Crystal	Space group	Case	Method	Remark	Formation energy [eV]
Al4SbPAs2	Pm	neutral Li interstitial, 32-atom cell, from the pure elements	PET-OMAD-S+D3(BJ) (machine-learned potential)	-	-0.8
Nb2LiNaO6	No. 146	neutral oxygen vacancy (3-fold site), pure-element reservoirs, 40-atom supercell	r2SCAN+D3(BJ)	-	6.4
VTa2C3	No. 139	neutral carbon vacancy (next to 2 Ta and 4 V), pure-element reservoirs, 30-atom supercell	GGA-PBEsol	-	-0.2
InGa2AlAs4	R3m	neutral In vacancy, 32-atom cell, from the pure elements	PBE+D3(BJ)	doubtful: it includes the strain energy of another functional's geometry	3.0
Ge3SiO8	No. 5	neutral oxygen self-interstitial, pure-element reservoirs, 24-atom supercell	r²SCAN	-	2.0
CuLa3GeSe7	No. 173	neutral selenium vacancy (site 3 of 3), pure-element reservoirs, 24-atom supercell	MACE-MPA-0+D3(BJ) (machine-learned potential)	-	1.8
Ta2Se	No. 129	neutral boron in an interstitial position, 24-atom supercell, Ta-rich conditions	r2SCAN+D3(BJ)	-	1.0
Al4P3Sb	No. 8	neutral phosphorus-on-aluminum antisite (site 4 of 4), pure-element reservoirs, 32-atom supercell	LDA	doubtful: it includes the strain energy of another functional's geometry	2.9
InGa3As2Sb2	Amm2	neutral Ga vacancy (site 1 of 2), 32-atom cell, from the pure elements	GGA-PBEsol	doubtful: it includes the strain energy of another functional's geometry	2.6
Au4Al5Zn3	P-42m	neutral O interstitial, 24-atom cell, from the pure elements	MACE-MPA-0 (machine-learned potential)	-	-2.4
scheelite-type MoSrO4	-	neutral oxygen self-interstitial, pure-element reservoirs, 24-atom supercell	r²SCAN	-	1.4
Ta2O5	No. 65	neutral oxygen vacancy (site 1 of 3), 28-atom supercell, Ta-rich conditions	PET-OMAD-S (machine-learned potential)	-	2.1
Si2CO6	No. 5	neutral hydrogen in an interstitial position, pure-element reservoirs, 36-atom supercell	PBE+D4	doubtful: it includes the strain energy of another functional's geometry	2.0
CuAu-ordered AlGaAs2	-	neutral arsenic vacancy, pure-element reservoirs, 64-atom supercell	LDA	-	3.6
Hf3ZrO8	P-4m2	neutral O vacancy (site 3 of 4), 48-atom cell, from the pure elements	GGA-PBEsol	doubtful	6.2
NbZrHf2N4	No. 65	neutral niobium vacancy, pure-element reservoirs, 32-atom supercell	GGA-PBEsol	-	1.5
MoW3Se8	No. 187	neutral selenium vacancy (site 1 of 4), pure-element reservoirs, 36-atom supercell	PBE+D3(BJ)	-	3.2
TiSn2S3Se3	P3m1	neutral Se vacancy (site 1 of 3), 36-atom cell, from the pure elements	PBE+D3(BJ)	doubtful: the cells may differ in a second way, such as a distortion that only some of them made, so their differences needn't come from the stated change	1.3
SnGeO2	P4/nmm	neutral O vacancy (next to 4 Sn), 32-atom cell, from the pure elements	LDA	-	4.1
NaCl-type RbBr	-	neutral bromine self-interstitial, 32-atom supercell, Br-rich conditions	PET-OMat-S (machine-learned potential)	-	0.3
Al2ZnSe4	No. 82	neutral aluminum vacancy (site 1 of 2), pure-element reservoirs, 35-atom supercell	SCAN	doubtful: it includes the strain energy of another functional's geometry	5.3
PtZrSi	No. 62	neutral nitrogen in an interstitial position, pure-element reservoirs, 24-atom supercell	GGA-PBE	-	0.5
Zr3HfN4	No. 12	neutral hafnium vacancy, pure-element reservoirs, 32-atom supercell	PET-MAD-S 1.6 (machine-learned potential)	-	2.4
Ge7Si	P3m1	neutral F interstitial, 32-atom cell, Ge-rich	GGA-PBE	-	-2.0
Zn2CdS2Se	No. 156	neutral sulfur vacancy (next to 1 Cd and 3 Zn), pure-element reservoirs, 24-atom supercell	GGA-PBEsol	-	3.2
Ge3Si3N8	No. 146	neutral nitrogen vacancy (next to 3 Si), pure-element reservoirs, 28-atom supercell	r²SCAN	doubtful: it includes the strain energy of another functional's geometry	5.9
TiZr2HfO8	No. 35	neutral oxygen vacancy (site 2 of 4), pure-element reservoirs, 24-atom supercell	GGA-PBEsol	-	6.5
Ge3N4	No. 159	neutral nitrogen vacancy (site 1 of 4), 28-atom supercell, N-rich conditions	GGA-PBEsol	-	2.9
Mg4GeSiO8	No. 156	neutral oxygen self-interstitial, pure-element reservoirs, 28-atom supercell	MACE-MPA-0+D3(BJ) (machine-learned potential)	-	1.6
Al2Zn	No. 164	neutral zinc vacancy, 24-atom supercell, Zn-rich conditions	GGA-PBEsol	doubtful	0.5
ZrHfN2	No. 164	neutral nitrogen vacancy (next to 6 Zr), pure-element reservoirs, 36-atom supercell	MACE-MPA-0 (machine-learned potential)	-	2.9
ZnTe	No. 186	neutral zinc vacancy (site 1 of 3), 36-atom supercell, Te-rich conditions	vdW-DF-C09	doubtful: it includes the strain energy of another functional's geometry	1.2